amorphous InGaO_x (In/Ga = 2/1), In atom (bonded to 6 O at 2.07 to 2.31 Å), defect-free, quenched sample 4 / r2SCAN (remark: such values missed their lab check, which had only other elements; a learned potential made the glass) / C_Q (e²qQ/h) of ¹¹⁵In 160 MHz / η (EFG) 0.82
amorphous InGaO_x (In/Ga = 1/2), In atom (bonded to 6 O; 3.47 Å from the defect) at an O vacancy holding one H (charge -1; as H on metal; the missing O was bonded to 1 In and 3 Ga; nearest metals Ga at 1.4 Å, Ga at 2.0 Å, Ga at 2.3 Å, In at 3.1 Å and Ga at 3.3 Å) / LAK on r²SCAN geometries (remark: such values missed their lab check, which had only other elements; a learned potential made the glass; metals trap two of the electrons, and in HSE06 such forms are almost never as stable as charge +1) / C_Q (e²qQ/h) of ¹¹⁵In -213 MHz
non-crystalline In–Ga–Zn oxide with [In]:[Ga]:[Zn] = 1:3:2, In atom (with a share of the trapped electrons; neighbours O at 2.09, 2.11 and 2.25 Å; nearest metal Zn at 2.56 Å; 2.18 Å from the defect) at an O vacancy holding one H (charge -1; as H on metal; the missing O was bonded to 2 In, 1 Ga and 1 Zn; nearest metals Ga at 2.1 Å, In at 2.2 Å, Zn at 2.2 Å, In at 2.4 Å and Zn at 3.2 Å) / r2SCAN (remark: such values missed their lab check, which had only other elements; a learned potential made the glass; it may ionize in a larger cell; metals trap two of the electrons, and in HSE06 such forms are almost never as stable as charge +1) / C_Q (e²qQ/h) of ¹¹⁵In -350 MHz / η (EFG) 0.76
amorphous In-Ga-Zn oxide (In:Ga:Zn = 10:1:1), In atom (bonded to 5 O at 2.11 to 2.26 Å), defect-free, quenched sample 5 / r2SCAN (remark: such values missed their lab check, which had only other elements; a learned potential made the glass) / C_Q (e²qQ/h) of ¹¹⁵In 147 MHz / η (EFG) 0.08
amorphous In2O3, In atom (bonded to 5 O; 2.57 Å from the defect) at interstitial H (charge +1; as a hydroxyl; nearest metals In at 2.4 Å, In at 2.6 Å, In at 2.7 Å, In at 2.9 Å and In at 3.0 Å) / HSE06 on r²SCAN geometries (remark: such values missed their lab check, which had only other elements; a learned potential made the glass) / C_Q (e²qQ/h) of ¹¹⁵In -257 MHz
amorphous In-Ga oxide (In:Ga = 3:1), In atom (neighbours O at 2.11, 2.14, 2.20, 2.21 and 2.39 Å; H at 1.85 Å; nearest metal Ga at 3.23 Å; 1.85 Å from the defect) at an O vacancy holding two H (charge 0; as two H on metals; the missing O was bonded to 3 In and 1 Ga; nearest metals Ga at 2.1 Å, In at 2.2 Å, In at 2.2 Å, In at 2.3 Å and In at 3.6 Å) / r2SCAN (remark: such values missed their lab check, which had only other elements; a learned potential made the glass) / C_Q (e²qQ/h) of ¹¹⁵In 198 MHz / η (EFG) 0.77
amorphous InZnO_x (In/Zn = 2/1), In atom (bonded to 4 O; 3.67 Å from the defect) at an O vacancy with one H 2.5 Å away (charge -1; as H on metal; the missing O was bonded to 4 In; the metals nearest to the vacant site are In at 1.6 Å, In at 1.9 Å, In at 2.4 Å, In at 2.6 Å and Zn at 3.6 Å) / HSE06 on r²SCAN geometries (remark: such values missed their lab check, which had only other elements; a learned potential made the glass; it may ionize in a larger cell; metals trap two of the electrons, and in HSE06 such forms are almost never as stable as charge +1) / C_Q (e²qQ/h) of ¹¹⁵In 371 MHz
amorphous In-Ga-Zn oxide (In:Ga:Zn = 2:3:1), In atom (bonded to 6 O; to 5 O without the defect; 2.84 Å from the defect) at an O vacancy (charge +2; the missing O was bonded to 4 In; nearest metals In at 2.2 Å, In at 2.4 Å, In at 2.6 Å, Ga at 2.7 Å and In at 2.8 Å) / LAK on r²SCAN geometries (remark: such values missed their lab check, which had only other elements; a learned potential made the glass) / C_Q (e²qQ/h) of ¹¹⁵In 360 MHz
non-crystalline In–Ga–Zn oxide with [In]:[Ga]:[Zn] = 3:2:1, In atom (bonded to 5 O; 3.25 Å from the defect) at an O vacancy holding one H (charge +1; as H on metal; the missing O was bonded to 3 In; nearest metals In at 2.0 Å, In at 2.5 Å, In at 3.2 Å, In at 3.3 Å and Ga at 3.5 Å) / LAK on r²SCAN geometries (remark: such values missed their lab check, which had only other elements; a learned potential made the glass) / C_Q (e²qQ/h) of ¹¹⁵In 359 MHz
amorphous In-Ga-Zn oxide (In:Ga:Zn = 1:4:1), In atom (bonded to 6 O at 2.08 to 2.39 Å), defect-free, quenched sample 8 / HSE06 on r²SCAN geometries (remark: such values missed their lab check, which had only other elements; a learned potential made the glass; the sign means little, as η is near 1) / C_Q (e²qQ/h) of ¹¹⁵In -191 MHz
amorphous InZnO_x (In/Zn = 1/5), In atom (bonded to 5 O at 2.13 to 2.23 Å), defect-free, quenched sample 4 / r2SCAN (remark: such values missed their lab check, which had only other elements; a learned potential made the glass; the sign means little, as η is near 1) / C_Q (e²qQ/h) of ¹¹⁵In -128 MHz / η (EFG) 0.98
non-crystalline In–Ga–Zn oxide with [In]:[Ga]:[Zn] = 2:1:2, In atom (bonded to 5 O; 3.66 Å from the defect) at an O vacancy (charge +2; the missing O was bonded to 2 In and 1 Zn; nearest metals In at 2.3 Å, Zn at 2.6 Å, Zn at 2.8 Å, In at 2.9 Å and Zn at 3.2 Å) / HSE06 on r²SCAN geometries (remark: such values missed their lab check, which had only other elements; a learned potential made the glass) / C_Q (e²qQ/h) of ¹¹⁵In 292 MHz
amorphous InZnO_x (In/Zn = 1/3), In atom (bonded to 6 O; 2.95 Å from the defect) at interstitial H (charge +1; as a hydroxyl; nearest metals Zn at 2.4 Å, Zn at 2.4 Å, Zn at 2.6 Å, In at 2.6 Å and In at 2.9 Å) / r2SCAN (remark: such values missed their lab check, which had only other elements; a learned potential made the glass) / C_Q (e²qQ/h) of ¹¹⁵In 289 MHz / η (EFG) 0.51
non-crystalline In–Ga–Zn oxide with [In]:[Ga]:[Zn] = 1:1:2, In atom (bonded to 4 O at 2.06 to 2.16 Å), defect-free, quenched sample 8 / HSE06 on r²SCAN geometries (remark: such values missed their lab check, which had only other elements; a learned potential made the glass) / C_Q (e²qQ/h) of ¹¹⁵In -268 MHz
non-crystalline In–Ga–Zn oxide with [In]:[Ga]:[Zn] = 4:1:1, In atom (neighbours O at 2.12, 2.14, 2.15, 2.17 and 2.24 Å; H at 2.07 Å; nearest metal In at 3.18 Å; 2.07 Å from the defect) at an O vacancy holding two H (charge +2; as one H on metal and a hydroxyl; the missing O was bonded to 3 In; nearest metals In at 2.1 Å, In at 2.1 Å, In at 2.2 Å, In at 3.0 Å and In at 3.5 Å) / r2SCAN (remark: such values missed their lab check, which had only other elements; a learned potential made the glass; the structure isn't a minimum in HSE06; the sign means little, as η is near 1) / C_Q (e²qQ/h) of ¹¹⁵In -104 MHz / η (EFG) 0.98
amorphous In-Ga-Zn oxide (In:Ga:Zn = 5:1:6), In atom (bonded to 6 O; 3.68 Å from the defect) at an O vacancy (charge +2; the missing O was bonded to 1 In, 1 Ga and 2 Zn; nearest metals Zn at 1.9 Å, Zn at 2.2 Å, Ga at 2.4 Å, In at 2.6 Å and Zn at 3.1 Å) / LAK on r²SCAN geometries (remark: such values missed their lab check, which had only other elements; a learned potential made the glass) / C_Q (e²qQ/h) of ¹¹⁵In 272 MHz